Calculated properties

- SnCu₂Ag [Pmm2]: MACE-MPA-0 (machine-learned potential) cell volume per atom 16.2 A^3/atom
- ordered GeSn₁.₅Si₀.₅N₄ [Pm], (100)-plane biaxial strain: -1.5%: r2SCAN calculated bandgap energy 1.53 eV